Calculated properties

* aqueous [MoO(NH3)(OH)3(H2O)], distorted octahedral, doublet: ωB97M-V/SMD//B3LYP-D4 with no outer waters Wiberg bond order of the Mo–NH3 bond 0.35, Wiberg bond index (WBI) of the Mo–oxo bond 1.82, smallest Wiberg bond order among the Mo–OH bonds 0.65, max Wiberg BO for Mo–hydroxo bonds 0.71, WBI(Mo–OH₂) 0.14